We ran DFT-PBEsol on K2MgCoH6(11-20) (P-3m1) (8.6 Å film) and found that its electron work function is 2.47 eV.
When V4Mo3(0001) (R-3m) (18.6 Å film) is calculated with DFT (LDA), the electron work function is 3.60 eV.
We ran DFT-PBEsol on the (110) surface of RuPtNi2Al4 (P4mm) (8.5 Å film) and found that its electron work function is 4.88 eV.
When a (001) film of ordered Ba0.5Sr0.5 (about 10 Å thick) is calculated with DFT-r2SCAN, the electron work function is 2.44 eV.
We ran DFT-PBEsol on the (110) surface of TaCoAl2 (P4/mmm) (12.0 Å film) and found that its electron work function is 4.49 eV.
When Zr2Co2Sn(100) (P4/mbm) (10.6 Å film) is calculated with r2SCAN+rVV10, the electron work function is 3.50 eV.
When Ru4Rh3Ni(11-20) (P-6m2) (4.0 Å film) is calculated with DFT-HSE06, the electron work function is 4.42 eV.
When the (10-10) surface of Po (R-3m) (5.5 Å film) is calculated with TASK, the electron work function is 3.70 eV.